First-principles data

Formula & Space group & Functional & Result \\
\hline
Hf$_2$PdH$_2$ & I4/mmm, no. 139 & r²SCAN & calculated band gap 0.00 eV \\
ThCr2Si2-type YIr$_2$Si$_2$ & - & phonons alone in PBEsol, at 300 K & mean free path of electrons at 300 K 10.4 nm \\